Computed values

We ran HSEsol on Cu4Zn2Sn2Se7S (P1) (at 4.5 GPa) and found that its calculated smallest direct gap is 0.814 eV.

We ran DFT-PBEsol on CdZnSeTe (Pmm2) (biaxially strained by +3% in the (001) plane) and found that its volume is 28.5 Å³/atom.

We ran DFT-HSE06 on intermetallic Cd₅Cu (Pmmm) and found that its volume is 20.1 Å³/atom.

We ran rSCAN on titanium molybdenum germanide (TiMoGe) (Pmm2) (lattice fixed to that of TiNbGe) and found that its density of states within about 0.2 eV of the Fermi level is 0.511 states/eV per atom.

We ran MACE-MPA-0 (machine-learned potential) on rubidium sodium phosphide (RbNa₂P) (Fm3̄m) and found that its lowest optical phonon at the zone centre (negative if imaginary) is 100.5 cm⁻¹.

When CuCNTe (P6₃mc) is calculated with PET-OMat-S (machine-learned potential), the volume is 23.8 Å³/atom.

When InAl₃P₂As₂ (Cmm2) is calculated with DFT-r2SCAN, the volume is 22.9 Å³/atom.

When Sr₃Ca₃SiS₈ (R3̄m) is calculated with SevenNet-0 (machine-learned potential) (remark: without LO-TO splitting), the highest zone-center phonon frequency is 299 cm-1.

We ran DFT-r2SCAN on magnesium zinc oxide (Mg₄ZnO₅) (I4/mmm) and found that its mean electron effective mass is 0.38 m_e.

We ran optB88-vdW on intermetallic Nb₂VAu₂ (Fmmm) and found that its density of states within about 0.4 eV of the Fermi level is 0.738 states/eV per atom.

When PbSiCSn (R3m) is calculated with DFT-r2SCAN, the density of states within about 0.2 eV of the Fermi level is 0.272 states/eV per atom and the mean Fermi velocity is 9.580 10⁵ m/s.

When Nb₄SiGeC₂ (P6̄m2) is calculated with SG4, the volume is 13.8 Å³/atom.